First-principles data

ordered Hf1.5Ti1.5Al3C5 (space group P-3m1); PET-OMat-S (machine-learned potential) (remark: without LO-TO splitting); highest phonon wavenumber at q = 0 (without LO–TO splitting): 841 cm^-1